DFT results

| Compound | Space group | Functional | Remark | Result |
|---|---|---|---|---|
| PtTe | No. 166 | r²SCAN+D4 | - | shear modulus 9 GPa; Young's modulus 24 GPa |
| TlAgTe(012) slab | No. 62 | r²SCAN+rVV10 | perhaps lowered by a distortion | surface energy 0.45 J/m2 |
| inverse spinel Mg2SnO4 | Imma | DD-RSH-CAM with spin-orbit coupling | - | calculated excess of the least direct gap over the band gap by DD-RSH-CAM 0.00 eV |
| TiCo₄In₁₁ | No. 10 | DFT-r2SCAN | - | bulk modulus 84 GPa |